Relaxed structures from a DFT study of As on Si's site at the perfect screw dislocation in Si (Fd-3m)

They can include metastable forms and reference structures, such as a clean host or a free molecule. Learned potentials proposed many of the starting structures, and made any amorphous part.

The defect in the dipole's cell (AsSi575, charge +1), relaxed in r2SCAN:
576
Lattice="20.3435 -18.8596 1.9249 19.8426 18.8596 -1.9245 0 0 15.3992" pbc="T T T"
Si 28.889 9.817 -0.954
Si 13.284 8.964 -0.689
Si 26.655 9.077 -0.732
Si 13.279 6.609 -0.625
Si 15.503 9.773 -0.553
Si 24.412 13.009 -0.574
Si 17.763 5.876 -0.46
Si 24.436 5.928 -0.53
Si 19.973 9.04 -0.492
Si 22.194 9.845 -0.534
Si 15.503 12.132 -0.522
Si 22.189 12.203 -0.483
Si 19.981 6.683 -0.449
Si 17.722 12.933 -0.445
Si 17.791 3.522 -0.32
Si 17.703 15.288 -0.312
Si 19.913 16.105 -0.292
Si 13.57 -0.452 0.049
Si 15.735 0.364 -0.028
Si 39.06 0.388 0.006
Si 19.848 18.456 -0.046
Si 5.596 0.441 0.08
Si 28.776 0.537 0.29
Si 24.642 -3.506 0.397
Si 13.504 -2.811 0.36
Si 5.487 2.785 0.358
Si 34.528 3.476 0.394
Si 26.862 -2.697 0.542
Si 32.31 2.655 0.524
Si 11.319 -3.701 0.644
Si 7.718 3.508 0.608
Si 11.307 -6.02 0.719
Si 7.71 5.883 0.703
Si 29.143 -6.674 0.84
Si 30.011 6.673 0.851
Si 30.022 9.032 0.921
Si 9.055 -6.684 1.044
Si 9.925 9.014 0.971
Si 9.925 6.651 1.05
Si 31.357 -5.906 1.186
Si 27.76 6.008 1.172
Si 12.161 9.758 1.191
Si 25.545 9.851 1.241
Si 31.351 -3.531 1.285
Si 27.743 3.689 1.251
Si 14.409 5.845 1.347
Si 25.545 12.215 1.302
Si 6.764 -2.664 1.378
Si 12.204 2.678 1.35
Si 16.631 6.645 1.439
Si 23.322 6.709 1.406
Si 16.626 9.002 1.388
Si 23.317 9.066 1.374
Si 18.846 9.806 1.432
Si 14.379 12.909 1.393
Si 4.545 -3.487 1.5
Si 33.582 -2.806 1.533
Si 25.561 2.795 1.532
Si 14.425 3.486 1.493
Si 21.103 5.904 1.483
Si 18.839 12.161 1.475
Si 21.057 12.968 1.465
Si 10.286 -0.549 1.603
Si 18.914 2.736 1.639
Si 21.125 3.548 1.617
Si 21.029 15.321 1.605
Si 33.481 -0.463 1.816
Si 25.496 0.436 1.842
Si 23.332 -0.382 1.918
Si 2.196 0.417 1.905
Si 12.405 0.354 1.883
Si 18.988 0.386 1.905
Si 35.701 0.363 1.911
Si 16.782 -0.431 1.955
Si 6.676 -0.339 2.028
Si 19.161 -16.121 2.182
Si 21.372 -15.305 2.202
Si 21.277 -3.54 2.209
Si 16.832 -2.784 2.186
Si 21.348 -12.95 2.333
Si 19.088 -6.7 2.338
Si 21.306 -5.894 2.349
Si 14.62 -3.588 2.29
Si 23.487 -2.724 2.256
Si 35.659 2.705 2.267
Si 4.362 3.574 2.284
Si 16.884 -12.218 2.374
Si 23.567 -12.148 2.408
Si 16.876 -9.859 2.424
Si 23.565 -9.79 2.44
Si 19.098 -9.056 2.381
Si 14.632 -5.943 2.42
Si 14.66 -13.021 2.466
Si 25.788 -6.629 2.515
Si 10.155 -2.773 2.511
Si 12.413 -9.088 2.624
Si 25.785 -8.985 2.578
Si 12.417 -6.74 2.63
Si 28.037 -3.499 2.585
Si 31.149 3.485 2.565
Si 28.026 -5.867 2.703
Si 8.813 2.868 2.655
Si 31.153 5.85 2.698
Si 28.798 0.561 2.811
Si 8.71 0.562 2.931
Si 28.892 9.83 2.902
Si 7.934 -5.866 3.036
Si 11.058 5.849 3.044
Si 32.508 -6.751 3.108
Si 28.902 2.867 3.086
Si 26.662 9.075 3.145
Si 7.947 -3.497 3.155
Si 30.244 -2.776 3.228
Si 11.061 3.482 3.183
Si 13.283 6.634 3.231
Si 26.659 6.718 3.159
Si 13.277 8.996 3.167
Si 24.437 5.933 3.329
Si 15.504 9.777 3.298
Si 22.191 9.838 3.313
Si 15.5 12.132 3.327
Si 24.409 12.999 3.265
Si 34.715 -3.595 3.448
Si 17.756 5.869 3.387
Si 19.976 6.677 3.397
Si 19.97 9.033 3.355
Si 22.188 12.195 3.363
Si 17.717 12.938 3.407
Si 3.395 -2.718 3.482
Si 15.564 2.698 3.475
Si 17.78 3.513 3.526
Si 24.452 3.579 3.456
Si 17.696 15.294 3.539
Si 36.925 -2.787 3.552
Si 22.243 2.768 3.563
Si 19.907 16.107 3.564
Si 26.765 -0.342 3.713
Si 3.24 -0.378 3.82
Si 36.876 -0.434 3.783
Si 15.607 0.356 3.83
Si 22.29 0.418 3.832
Si 39.082 0.386 3.834
Si 19.832 18.457 3.828
Si 13.381 -0.459 3.931
Si 20.101 -0.402 3.859
Si 5.406 0.436 3.899
Si 32.494 0.357 3.859
Si 22.496 -16.094 4.1
Si 18.034 -15.343 4.139
Si 17.951 -3.569 4.127
Si 20.163 -2.754 4.105
Si 30.378 -0.552 4.131
Si 24.633 -3.488 4.243
Si 13.491 -2.803 4.209
Si 5.473 2.795 4.21
Si 18.008 -12.986 4.277
Si 24.688 -12.932 4.335
Si 20.229 -12.179 4.267
Si 20.221 -9.822 4.308
Si 15.755 -6.725 4.333
Si 22.437 -6.658 4.299
Si 17.974 -5.923 4.257
Si 34.52 3.49 4.251
Si 13.539 -12.239 4.436
Si 15.758 -9.082 4.365
Si 22.444 -9.017 4.351
Si 24.66 -5.851 4.395
Si 26.852 -2.667 4.361
Si 32.3 2.682 4.393
Si 26.91 -12.151 4.506
Si 13.539 -9.886 4.501
Si 26.91 -9.796 4.519
Si 11.259 -3.525 4.458
Si 7.658 3.684 4.495
Si 11.266 -5.9 4.555
Si 7.669 6.003 4.569
Si 29.146 -6.688 4.693
Si 30.017 6.654 4.689
Si 29.139 -9.046 4.766
Si 9.929 9.023 4.822
Si 30.02 9.017 4.765
Si 9.051 -6.667 4.902
Si 9.922 6.665 4.896
Si 31.398 -6.027 5.018
Si 27.802 5.887 5.035
Si 31.411 -3.709 5.091
Si 27.806 3.513 5.131
Si 12.158 9.773 5.069
Si 25.53 9.873 5.089
Si 6.773 -2.697 5.199
Si 12.214 2.648 5.228
Si 14.409 5.831 5.194
Si 16.627 8.999 5.238
Si 23.312 9.067 5.225
Si 25.531 12.227 5.155
Si 14.383 12.902 5.25
Si 4.552 -3.504 5.338
Si 14.433 3.469 5.346
Si 21.096 5.907 5.332
Si 16.631 6.64 5.29
Si 23.313 6.71 5.257
Si 18.849 9.804 5.28
Si 18.844 12.161 5.32
Si 21.064 12.971 5.312
Si 33.594 -2.818 5.377
Si 25.576 2.787 5.381
Si 21.041 15.327 5.449
Si 8.69 0.531 5.452
Si 18.906 2.737 5.485
Si 21.117 3.553 5.464
Si 33.667 -0.46 5.688
Si 6.571 -0.373 5.732
Si 18.969 0.385 5.732
Si 25.686 0.444 5.658
Si 16.779 -0.434 5.759
Si 23.462 -0.374 5.76
Si 2.196 0.415 5.806
Si 35.828 0.363 5.766
Si 12.301 0.323 5.877
Si 19.167 -16.124 6.024
Si 21.379 -15.313 6.047
Si 16.825 -2.784 6.027
Si 14.615 -3.594 6.135
Si 21.289 -3.53 6.064
Si 23.505 -2.715 6.115
Si 35.678 2.703 6.104
Si 4.359 3.574 6.14
Si 21.354 -12.957 6.18
Si 16.885 -12.21 6.226
Si 19.1 -9.049 6.234
Si 19.093 -6.693 6.192
Si 21.313 -5.886 6.201
Si 14.663 -13.012 6.325
Si 23.573 -12.155 6.258
Si 16.879 -9.853 6.276
Si 23.565 -9.798 6.289
Si 14.631 -5.948 6.261
Si 12.407 -9.088 6.445
Si 25.792 -9.017 6.421
Si 12.408 -6.731 6.432
Si 25.784 -6.654 6.357
Si 28.004 -3.504 6.404
Si 8.822 2.754 6.361
Si 31.12 3.485 6.434
Si 28.009 -5.87 6.544
Si 10.164 -2.883 6.504
Si 30.349 -0.585 6.647
Si 31.137 5.854 6.554
Si 28.89 9.814 6.745
Si 10.267 -0.577 6.781
Si 7.918 -5.863 6.895
Si 30.253 -2.89 6.928
Si 11.042 5.845 6.886
Si 32.502 -6.732 7.005
Si 7.917 -3.497 7.033
Si 11.03 3.477 7.005
Si 26.651 6.727 6.959
Si 13.284 8.963 7.01
Si 26.656 9.075 6.967
Si 28.913 2.76 7.076
Si 13.279 6.608 7.075
Si 15.504 9.769 7.148
Si 24.412 13.009 7.126
Si 17.763 5.876 7.24
Si 24.437 5.928 7.17
Si 19.973 9.039 7.208
Si 22.194 9.845 7.166
Si 15.506 12.127 7.18
Si 22.189 12.203 7.216
Si 34.718 -3.604 7.291
Si 3.416 -2.72 7.324
Si 15.581 2.706 7.333
Si 24.448 3.573 7.3
Si 19.98 6.683 7.251
Si 17.724 12.93 7.256
Si 36.923 -2.789 7.412
Si 22.237 2.767 7.404
Si 17.791 3.522 7.38
Si 17.706 15.284 7.385
Si 19.915 16.103 7.408
Si 32.375 0.336 7.549
Si 22.29 0.415 7.637
Si 13.57 -0.452 7.749
Si 3.372 -0.377 7.679
Si 20.083 -0.402 7.686
Si 26.661 -0.372 7.705
Si 36.876 -0.439 7.674
Si 15.735 0.364 7.672
Si 39.065 0.387 7.709
Si 19.854 18.455 7.654
Si 5.597 0.441 7.78
Si 22.49 -16.091 7.961
Si 18.044 -15.336 7.983
Si 17.943 -3.564 7.973
Si 20.154 -2.753 7.951
Si 28.78 0.535 7.973
Si 18.015 -12.983 8.123
Si 20.233 -12.178 8.113
Si 22.437 -6.663 8.149
Si 17.966 -5.92 8.106
Si 24.643 -3.505 8.097
Si 13.504 -2.811 8.059
Si 5.487 2.785 8.057
Si 34.528 3.477 8.083
Si 24.69 -12.93 8.195
Si 20.224 -9.822 8.156
Si 15.752 -9.08 8.215
Si 22.445 -9.019 8.198
Si 15.746 -6.723 8.183
Si 24.66 -5.863 8.242
Si 26.865 -2.695 8.237
Si 32.31 2.655 8.208
Si 13.525 -12.227 8.287
Si 13.524 -9.863 8.349
Si 11.319 -3.701 8.343
Si 7.719 3.508 8.307
Si 26.905 -12.13 8.405
Si 26.907 -9.779 8.397
Si 11.307 -6.021 8.418
Si 7.71 5.883 8.403
Si 29.142 -6.674 8.537
Si 30.014 6.669 8.546
Si 29.144 -9.038 8.618
Si 30.023 9.029 8.622
Si 9.056 -6.686 8.744
Si 9.925 6.651 8.75
Si 9.925 9.015 8.671
Si 31.357 -5.91 8.885
Si 27.747 3.688 8.943
Si 27.761 6.007 8.871
Si 12.161 9.756 8.891
Si 25.545 9.85 8.94
Si 31.347 -3.534 8.972
Si 12.204 2.678 9.05
Si 14.409 5.844 9.046
Si 25.545 12.214 9.001
Si 6.764 -2.664 9.078
Si 16.631 6.645 9.14
Si 23.322 6.709 9.106
Si 16.626 9.001 9.09
Si 23.318 9.066 9.073
Si 18.846 9.805 9.132
Si 14.38 12.905 9.093
Si 4.545 -3.487 9.2
Si 33.585 -2.839 9.223
Si 25.564 2.795 9.231
Si 14.425 3.486 9.193
Si 21.103 5.904 9.183
Si 18.84 12.16 9.176
Si 21.057 12.967 9.165
Si 10.286 -0.549 9.302
Si 18.914 2.736 9.339
Si 21.126 3.548 9.316
Si 21.03 15.321 9.305
Si 33.525 -0.491 9.425
Si 25.504 0.436 9.543
Si 23.338 -0.381 9.621
Si 2.2 0.417 9.606
Si 12.405 0.354 9.583
Si 18.988 0.386 9.605
Si 35.722 0.369 9.613
Si 16.782 -0.431 9.655
Si 6.676 -0.34 9.727
Si 19.161 -16.121 9.878
Si 21.372 -15.304 9.901
Si 21.278 -3.539 9.909
Si 16.832 -2.784 9.886
Si 21.349 -12.949 10.032
Si 19.088 -6.699 10.038
Si 21.307 -5.893 10.049
Si 14.62 -3.588 9.99
Si 23.489 -2.723 9.956
Si 35.661 2.712 9.956
Si 4.363 3.575 9.984
Si 16.884 -12.217 10.071
Si 23.568 -12.147 10.108
Si 16.876 -9.859 10.123
Si 23.566 -9.789 10.14
Si 19.098 -9.056 10.081
Si 14.632 -5.943 10.12
Si 14.66 -13.021 10.161
Si 25.79 -6.626 10.214
Si 10.154 -2.773 10.211
Si 31.14 3.484 10.243
Si 12.414 -9.089 10.322
Si 25.787 -8.982 10.278
Si 12.417 -6.74 10.33
Si 28.039 -3.494 10.284
Si 28.03 -5.864 10.403
Si 8.813 2.868 10.354
Si 31.153 5.853 10.401
Si 28.801 0.571 10.494
Si 8.71 0.562 10.631
Si 28.892 9.83 10.6
Si 7.934 -5.867 10.735
Si 11.059 5.849 10.743
Si 32.508 -6.752 10.808
Si 28.897 2.872 10.787
Si 26.662 9.075 10.845
Si 7.947 -3.498 10.854
Si 30.255 -2.784 10.926
Si 11.061 3.482 10.883
Si 13.283 6.633 10.931
Si 26.659 6.718 10.857
Si 13.277 8.996 10.867
Si 24.437 5.933 11.029
Si 15.504 9.779 10.999
Si 22.192 9.838 11.013
Si 15.499 12.135 11.031
Si 24.409 12.999 10.965
Si 34.72 -3.597 11.148
Si 17.756 5.869 11.088
Si 19.976 6.677 11.097
Si 19.971 9.033 11.055
Si 22.188 12.195 11.063
Si 17.718 12.938 11.108
Si 3.396 -2.718 11.182
Si 15.564 2.698 11.174
Si 17.779 3.512 11.226
Si 24.453 3.579 11.154
Si 17.697 15.294 11.242
Si 36.931 -2.791 11.251
Si 22.243 2.768 11.263
Si 19.907 16.107 11.263
Si 26.774 -0.344 11.418
Si 3.242 -0.378 11.521
Si 36.885 -0.439 11.484
Si 15.606 0.356 11.529
Si 22.29 0.418 11.532
As 32.506 0.362 11.54
Si 39.089 0.387 11.534
Si 19.834 18.457 11.53
Si 13.38 -0.459 11.63
Si 20.101 -0.402 11.559
Si 5.407 0.436 11.598
Si 22.496 -16.093 11.799
Si 18.039 -15.342 11.837
Si 17.951 -3.569 11.826
Si 20.162 -2.754 11.805
Si 24.634 -3.488 11.943
Si 13.49 -2.803 11.908
Si 30.336 -0.557 11.853
Si 5.473 2.795 11.909
Si 18.008 -12.985 11.975
Si 24.688 -12.931 12.035
Si 20.23 -12.179 11.967
Si 20.221 -9.821 12.008
Si 15.755 -6.725 12.032
Si 22.438 -6.658 11.999
Si 17.973 -5.924 11.957
Si 34.543 3.492 11.951
Si 13.54 -12.24 12.133
Si 15.758 -9.082 12.064
Si 22.444 -9.017 12.05
Si 24.661 -5.85 12.095
Si 26.855 -2.669 12.064
Si 32.298 2.757 12.096
Si 26.911 -12.15 12.206
Si 13.539 -9.886 12.201
Si 26.91 -9.795 12.219
Si 11.258 -3.525 12.158
Si 7.658 3.685 12.194
Si 11.266 -5.9 12.254
Si 7.67 6.004 12.269
Si 29.146 -6.688 12.394
Si 30.014 6.656 12.389
Si 29.14 -9.046 12.466
Si 9.929 9.024 12.523
Si 30.019 9.02 12.465
Si 9.051 -6.667 12.602
Si 9.923 6.666 12.595
Si 31.399 -6.03 12.719
Si 27.8 5.889 12.735
Si 31.406 -3.711 12.798
Si 27.804 3.515 12.833
Si 12.159 9.774 12.769
Si 25.53 9.874 12.788
Si 6.773 -2.696 12.898
Si 12.214 2.648 12.927
Si 14.409 5.831 12.894
Si 16.627 8.999 12.938
Si 23.312 9.067 12.924
Si 25.531 12.227 12.854
Si 14.379 12.915 12.949
Si 4.552 -3.504 13.038
Si 14.433 3.469 13.046
Si 21.095 5.907 13.032
Si 16.631 6.64 12.99
Si 23.313 6.711 12.957
Si 18.849 9.804 12.98
Si 18.844 12.162 13.021
Si 21.064 12.971 13.012
Si 33.591 -2.824 13.072
Si 25.575 2.787 13.081
Si 8.691 0.532 13.152
Si 18.906 2.737 13.184
Si 21.116 3.553 13.163
Si 21.041 15.327 13.15
Si 33.677 -0.472 13.432
Si 6.572 -0.372 13.432
Si 18.968 0.385 13.43
Si 25.688 0.443 13.36
Si 16.778 -0.434 13.458
Si 23.462 -0.374 13.46
Si 2.198 0.415 13.505
Si 35.837 0.371 13.459
Si 12.301 0.323 13.577
Si 19.169 -16.124 13.724
Si 21.381 -15.313 13.747
Si 16.825 -2.784 13.726
Si 14.614 -3.594 13.834
Si 21.288 -3.53 13.763
Si 23.504 -2.716 13.815
Si 35.682 2.708 13.814
Si 4.359 3.574 13.84
Si 21.355 -12.957 13.88
Si 16.885 -12.212 13.926
Si 19.1 -9.051 13.933
Si 19.092 -6.694 13.892
Si 21.313 -5.887 13.901
Si 14.658 -13.006 14.026
Si 23.574 -12.154 13.957
Si 16.877 -9.853 13.976
Si 23.565 -9.798 13.989
Si 14.631 -5.948 13.96
Si 12.407 -9.088 14.144
Si 25.792 -9.017 14.121
Si 12.408 -6.731 14.131
Si 25.784 -6.654 14.058
Si 28.003 -3.505 14.109
Si 8.822 2.754 14.061
Si 28.01 -5.872 14.246
Si 10.164 -2.883 14.204
Si 31.11 3.49 14.161
Si 31.135 5.863 14.255
Si 30.36 -0.585 14.377
Si 10.267 -0.577 14.481
Si 7.918 -5.862 14.594
Si 30.252 -2.894 14.637
Si 11.042 5.845 14.586
Si 32.502 -6.73 14.708
Si 7.917 -3.497 14.733
Si 11.03 3.477 14.705
Si 26.649 6.728 14.66
Si 28.902 2.759 14.781
Si 34.711 -3.588 15.006
Si 3.415 -2.72 15.024
Si 15.58 2.706 15.033
Si 24.447 3.573 15
Si 36.922 -2.784 15.112
Si 22.235 2.767 15.103
Si 32.385 0.331 15.275
Si 22.287 0.415 15.334
Si 3.372 -0.377 15.379
Si 20.08 -0.403 15.384
Si 26.66 -0.373 15.407
Si 36.869 -0.436 15.382
Si 20.154 -2.753 15.65
Si 22.491 -16.091 15.661
Si 18.05 -15.335 15.684
Si 17.942 -3.564 15.672
Si 18.015 -12.982 15.825
Si 20.234 -12.178 15.812
Si 22.437 -6.663 15.849
Si 17.966 -5.92 15.806
Si 24.69 -12.93 15.894
Si 20.223 -9.823 15.856
Si 15.753 -9.08 15.916
Si 22.445 -9.02 15.898
Si 15.746 -6.723 15.883
Si 24.66 -5.864 15.942
Si 13.526 -12.225 15.991
Si 13.524 -9.861 16.049
Si 26.905 -12.13 16.104
Si 26.907 -9.779 16.097
Si 29.144 -9.038 16.318
